First-principles data

Task: estimate the r²SCAN+rVV10 result for CuS2 (P2/m).
Answer: energy above competing phases 32 meV/atom and states at Fermi level 0.42 per eV per atom

Task: estimate the r²SCAN+rVV10 result for Zn3CoTe5 (Pm).
Answer: volume 26.4 Å³/atom